Simulation summary

SnMn2Mg3Br18 (P-1) by DFT (r2SCAN) → mass per unit volume 4.434 g/cc, average nearest-neighbor distance ⟨dNN⟩ 2.544 Å, cell length a 6.992 Å, unit-cell edge length b 9.568 Å, unit cell dimension c 11.29 Å, average bond length from Sn to its 6 closest atoms 2.629 Å
Ni2Co2W3NbGe4 (Pm) by DFT (r2SCAN) → mass per unit volume 12.01 g/cc, average nearest-neighbor distance ⟨dNN⟩ 2.419 Å, cell length a 6.218 Å, unit-cell edge length b 3.627 Å, unit cell dimension c 7.174 Å, β (conventional cell) 91.04 °
Ca3Ag2AuPSb2 (Amm2) by DFT (r2SCAN) → mass per unit volume 6.412 g/cc, average nearest-neighbor distance ⟨dNN⟩ 2.837 Å, cell length a 4.457 Å, unit-cell edge length b 12.79 Å, unit cell dimension c 7.339 Å, average bond length from Ag to its 12 closest atoms 3.172 Å
Al2Si2S5O (Cm) by hybrid DFT (HSE06) → mass per unit volume 2.718 g/cc, average nearest-neighbor distance ⟨dNN⟩ 2.018 Å, cell length a 5.703 Å, unit-cell edge length b 9.993 Å, unit cell dimension c 6.174 Å, β (conventional cell) 95.82 °
Al6NiCuNb4 (P2/m) by DFT (r2SCAN) → mass per unit volume 6.079 g/cc, average nearest-neighbor distance ⟨dNN⟩ 2.591 Å, average bond length from Cu to its 6 closest atoms 2.489 Å, average bond length from Ni to its 6 closest atoms 2.445 Å
Ag4Pt5Ti3 (Cm) by DFT-PBEsol → mass per unit volume 13.64 g/cc, average nearest-neighbor distance ⟨dNN⟩ 2.609 Å, cell length a 8.021 Å, unit-cell edge length b 7.817 Å, unit cell dimension c 6.378 Å, β (conventional cell) 109.3 °
Zr3TiTa6Si8 (P1) by DFT (r2SCAN) → mass per unit volume 9.246 g/cc, average nearest-neighbor distance ⟨dNN⟩ 2.550 Å, cell length a 6.665 Å, unit-cell edge length b 6.823 Å, unit cell dimension c 6.826 Å, average bond length from Ti to its 12 closest atoms 2.982 Å
Sr5N2Se2 (C2/m) by DFT (r2SCAN) → mass per unit volume 4.332 g/cc, average nearest-neighbor distance ⟨dNN⟩ 2.681 Å, cell length a 14.21 Å, unit-cell edge length b 5.057 Å, unit cell dimension c 8.103 Å, β (conventional cell) 124.7 °
MoCrAs3P (Cm) by DFT (r2SCAN) → mass per unit volume 7.257 g/cc, average nearest-neighbor distance ⟨dNN⟩ 2.444 Å, cell length a 8.810 Å, unit-cell edge length b 3.231 Å, unit cell dimension c 7.506 Å, β (conventional cell) 120.1 °
Ni2Pd4Fe8CuMn (I4/mmm) by DFT-PBEsol → mass per unit volume 9.596 g/cc, average nearest-neighbor distance ⟨dNN⟩ 2.504 Å, cell length a 3.659 Å, unit cell dimension c 28.64 Å, average bond length from Mn to its 12 closest atoms 2.509 Å, average bond length from Cu to its 12 closest atoms 2.509 Å
Cu8In6Sn6BiSb3 (Pm) by DFT (r2SCAN) → mass per unit volume 7.772 g/cc, average nearest-neighbor distance ⟨dNN⟩ 2.739 Å, cell length a 7.893 Å, unit-cell edge length b 4.519 Å, unit cell dimension c 15.13 Å, β (conventional cell) 100.4 °
GaLiSeS (I2_12_12_1) by hybrid DFT (HSE06) → mass per unit volume 3.606 g/cc, average nearest-neighbor distance ⟨dNN⟩ 2.362 Å, cell length a 5.649 Å, unit-cell edge length b 5.781 Å, unit cell dimension c 10.59 Å, average bond length from S to its 4 closest atoms 2.373 Å